{"formula": "initially bare InP(110), after adsorbing 20.4 F per nm²", "case": "1.47 nm² cell", "xc": "r²SCAN+rVV10", "remark": "a rebuilt layer, which a real surface needn't reach; from a provisional projection", "mean F-P ICOHP (added F bonded to 1 P) [eV]": -9.35, "mean F-P bond order ICOBI (added F bonded to 1 P)": 0.71}